At the PBEsol level, a 6-atom Ta cluster on Rh(111) (lowest flat-lying form) shows a r_min(Ta-Ta) within the cluster of 2.68 angstrom, a minimum distance to surface Rh atoms of 2.35 angstrom, a Q_Bader of the cluster of 3.65 e, a cluster net spin magnetic moment from Hirshfeld analysis of 1.2 μ_B and an energy to detach the cluster from the support with its shape held frozen (positive if bound) of 27.24 eV.